Computed values

compound & symmetry & system & method & remark & charge-state transition level (0/-) referenced to the VBM [eV] & pressure coefficient of the (0/-1) charge transition level with respect to the valence band edge [meV/GPa] & pressure coefficient of the depth of the (0/-1) charge transition level below the conduction band edge [meV/GPa] \\
\hline
4H-SiC & P63mc & Be on Si's site next to Mg on Si's site, in its lowest form at each charge & DD-r2SCAN & the spin is unsure; not checked against measurements & 0.84 & 1 & 2 \\